Simulation summary

Ca₂BiGaO₆ (calcium bismuth gallium oxide) (space group P2₁/c)
functional: DFT-r2SCAN
hull distance: 8 meV per atom
cohesive energy per atom: 4.84 eV/atom
mass density: 6.21 g/cm^3
formation energy with SOC: -2.165 eV/atom

Na2PuZr2S6 (space group C2/m)
functional: DFT-HSE06
calculated energy band gap: 0.0 eV

Cr₃NiAs₄ (chromium nickel arsenide) (space group P2/m)
functional: DFT-r2SCAN
arsenic 4p occupation number per atom: 3.8
normalized first moment of the occupied As 4p projected density of states about EF: -3.56 eV

CoTi₆N₃ (cobalt titanium nitride) (space group P2₁/m)
functional: DFT-r2SCAN
volume per atom: 12 Å³ per atom